Calculated properties

When Y3CdO in Pm-3m is calculated with r2SCAN+rVV10, the formation energy per atom is -1.49 eV/atom.
We ran r2SCAN+rVV10 on Tm6WO12 in R-3 and found that its formation energy per atom is -3.79 eV/atom.
We ran r²SCAN on Cu3Si2 in R-3m and found that its formation energy per atom is 0.12 eV/atom.
We ran r²SCAN on hexagonal DyPdAl and found that its formation energy per atom is -0.92 eV/atom.
When La2ZnBi4 in P-4m2 is calculated with r²SCAN, the formation energy per atom is -0.77 eV/atom.
We ran r2SCAN+rVV10 on SbSi2Te4 in C2/m and found that its formation energy per atom is 0.10 eV/atom.
We ran r²SCAN on MgPd5Si in P4/mmm and found that its formation energy per atom is -0.60 eV/atom.
We ran LDA on Ti5Rh6Al in Immm and found that its formation energy per atom is -0.84 eV/atom.
When Mg2HgCdS4 in I-42m is calculated with r2SCAN+rVV10, the formation energy per atom is -1.06 eV/atom.
When V40C16S in P1 (spin-paired calculation) is calculated with r²SCAN, the formation energy per atom is -0.46 eV/atom.
When Ti3Ta2C4 in C2/m is calculated with r²SCAN, the formation energy per atom is -0.90 eV/atom.
When La2MgIrO6 in P2_1/c is calculated with GGA-PBEsol, the formation energy per atom is -2.59 eV/atom.
We ran r2SCANh on cubic Hf3N4 in I-43d and found that its formation energy per atom is -1.81 eV/atom.
We ran r²SCAN on KCu3Sb2 in C2/m and found that its formation energy per atom is -0.16 eV/atom.
We ran r²SCAN on Sr5Au2O8 in I4/mmm and found that its formation energy per atom is -2.20 eV/atom.
When KCu9Si4 in I4/mcm is calculated with r²SCAN, the formation energy per atom is -0.10 eV/atom.
We ran r2SCANh on YAg4Ga3(SO4)8 in C2/m and found that its formation energy per atom is -1.57 eV/atom.
We ran r2SCANh on TiSi26C27 in F-43m and found that its formation energy per atom is -0.30 eV/atom.
When In2SeS in Pmn2_1 is calculated with r2SCAN+rVV10, the formation energy per atom is -0.67 eV/atom.
We ran r²SCAN on Sr2NiNbO6 in I4/m and found that its formation energy per atom is -2.69 eV/atom.
When Cr2Rh3 in I4/mmm is calculated with r²SCAN, the formation energy per atom is -0.13 eV/atom.
We ran LDA on V5Ga2C3 in R-3m and found that its formation energy per atom is -0.61 eV/atom.
We ran r2SCANh on CaAg16Cd7Si8S32 in Cm and found that its formation energy per atom is -0.66 eV/atom.
We ran r²SCAN on NaAl12 in I4/mmm and found that its formation energy per atom is 0.06 eV/atom.